DFT results

gaseous SeEtF (name: ethylfluoroselenium) was studied in ωB97X-D3(BJ), where its Hirshfeld partial charge on selenium equals 0.16 e, its charge on the ethyl moiety from Hirshfeld population analysis equals 0.03 e and its Hirshfeld partial charge on fluorine equals -0.18 e.
gaseous Se(NH2)2 (name: diamidoselenium) was studied in ωB97X-D3(BJ), where its Hirshfeld partial charge on selenium equals 0.12 e and its Hirshfeld charge on each NH2 ligand equals -0.06 e.